Formula  Symmetry  Case  Method  Remark  ⁶³Cu anisotropic HFCC T with A∥ = A<sub>iso</sub> + 2T [MHz]
hexagonal GaN  -  Cu replacing Ga (Cu<sub>Ga</sub>), charge +1, spin 3/2, about C3v symmetry, nucleus: Cu with 4 N at 1.96 Å, part of the defect and with the most spin  r2SCAN on HSE06 geometries  transition-metal guests' couplings missed their lab check; the orbital term is left out, and may be large  1.35
rutile (TiO<sub>2</sub>)  -  Cu replacing Ti (Cu<sub>Ti</sub>), charge 0, spin 3/2, about C1 symmetry, nucleus: Cu with 6 O at 1.96 to 1.99 Å, part of the defect and with the most spin  r2SCAN on HSE06 geometries  transition-metal guests' couplings missed their lab check; a lower, rearranged state exists; the orbital term is left out, and may be large  -7.81
α-quartz SiO<sub>2</sub>  P3<sub>2</sub>21, no. 154  Cu–C defect pair (Cu<sub>i</sub>–C<sub>O</sub>), charge +1, spin 1, about C1 symmetry, nucleus: Cu with 1 C at 1.90 Å and 3 O at 2.05 to 2.11 Å, part of the defect, 1.9 Å from the atom with the most spin  DFT-HSE06  transition-metal guests' couplings missed their lab check; the ground state is unsure; the orbital term is left out, and may be large  90.5
α-Al<sub>2</sub>O<sub>3</sub>  -  Cu replacing Al (Cu<sub>Al</sub>), charge -1, spin 1/2, about C1 symmetry, nucleus: Cu with 6 O at 1.92 to 2.16 Å, part of the defect and with the most spin  DFT-HSE06  transition-metal guests' couplings missed their lab check; the orbital term is left out, and may be large  303
B4 ZnO  -  N–Cu defect pair (N<sub>O</sub>–Cu<sub>Zn</sub>), charge +2, spin 1, about Cs symmetry, nucleus: Cu with 2 O at 1.85 Å and 1 N at 1.87 Å, part of the defect, 1.87 Å from the atom with the most spin  DFT-HSE06  transition-metal guests' couplings missed their lab check; the orbital term is left out, and may be large  -112
ordered Hf<sub>0.5</sub>Zr<sub>0.5</sub>O<sub>2</sub>  Pc, no. 7  Cu replacing Hf (Cu<sub>Hf</sub>), polar orthorhombic phase, Hf and Zr in alternate (001) planes, charge +1, spin 2, about C1 symmetry, nucleus: Cu with 6 O at 1.94 to 2.22 Å, part of the defect and with the most spin  DD-PBE0 on HSE06 geometries  transition-metal guests' couplings missed their lab check; this charge is never the stable one; a lower, rearranged state exists; the orbital term is left out, and may be large  9.41